Calculated properties

vdW-DF-cx predicts that Sn2TeSe6 (space group C2/m) (remark: doubtful: it includes the strain energy of another functional's geometry) has a formation energy per atom of -0.24 eV/atom.
HSE06 hybrid DFT predicts that tetragonal Cu₂AuIn (space group P4/mmm, No. 123) has a minimum optical phonon frequency ω_min at the Γ point (imaginary modes negative) of 59.18 cm⁻¹.
HSE06 hybrid DFT gives orthorhombic Sc₂SnO₅ (space group Cmc2₁, No. 36) (remark: without LO-TO splitting) a highest-frequency Γ mode without LO–TO splitting of 719 cm⁻¹.
r2SCAN meta-GGA gives monoclinic AgGaSTe (space group Cc, No. 9) a density ρ of 5.433 g cm⁻³, an average distance from each atom to its closest neighbor of 2.447 Å, a length of lattice vector a of 8.559 Å, a b of 8.592 Å, a c-axis length of 6.909 Å and a lattice angle β of the conventional cell of 125.8 °.
DFT (PBEsol) predicts that rhombohedral YAuTe₂ (space group R3̄m, No. 166) has a formation energy per atom of -0.70 eV/atom.
optB88-vdW gives monoclinic ordered Cs₀.₅Rb₀.₅Al₀.₅Ga₀.₅S₂ (space group C2, No. 5) a hole effective mass m_h* harmonically averaged over directions of 1.732 m0.
DFT-LDA gives trigonal HfSnSe₃Te (space group P3m1, No. 156) a formation energy per atom of -0.71 eV/atom.
DFT (PBEsol) gives tetragonal GaAl₆BN₈ (space group P4̄m2, No. 115) (-1% biaxial strain parallel to (001)) a strain energy per atom of 2.021 meV/atom and a mean in-plane stress σ_∥ (positive = tensile) of -3.194 GPa.
DFT (PBEsol) gives tetragonal ordered Rb₀.₅Cs₀.₅Ag₂P (space group I4̄m2, No. 119) an average electron effective mass of 0.21 m0.
DFT (PBEsol) predicts that trigonal CaZn₅O₆ (space group P31m, No. 157) (remark: doubtful) has a static dielectric constant ε_0 of 9.7.
rev-vdW-DF2 predicts that TaNb3Ru2 (space group Amm2) has a DOS within ~0.4 eV of E_F of 0.893 states/eV per atom.
HSE06 hybrid DFT predicts that trigonal W₂TiSiC₄ (space group P3m1, No. 156) (+2% biaxial strain in (0001), no Poisson relaxation) has a minimum optical phonon frequency ω_min at the Γ point (imaginary modes negative) of 58.16 cm⁻¹.